Calculated properties

formula & symmetry & system & theory & remark & result \\
\hline
orthorhombic O$_{3}$Sr & Aea2 & applied [100]–[010] shear of +4.5% & WC & - & energy relative to the unstrained cell 2.861 meV/atom; shear stress 1.433 GPa \\
tetragonal LiNaRb$_{2}$Se$_{2}$ & P-4m2 & lattice parameters set to Rb$_{2}$NaLiS$_{2}$ values & DD-r2SCANH & - & calculated band gap 4.66 eV \\
tetragonal AgCu$_{2}$S$_{4}$Sb & I-42m & - & r²SCAN & - & volume 20.8 Å³/atom \\
BaCaBO3F & P-6 & - & LDA & - & calculated smallest direct gap 3.363 eV \\
tetragonal Hf$_{3}$Pd$_{2}$Ti & P4mm & - & HSE12s & - & bulk modulus 142 GPa \\
orthorhombic AlBGaSb$_{3}$ & Imm2 & - & PBEsol & without LO-TO splitting & highest zone-center phonon frequency 497 cm-1 \\
trigonal In$_{3}$NSb$_{2}$ & P3m1 & - & rVV10 & - & density of states within about 0.2 eV of the Fermi level 0.265 states/eV per atom \\
Sn2S3Te & Pm & - & r2SCAN+D3(BJ) & - & mean distance from the Sn site to its first shell of neighbours 2.628 Å \\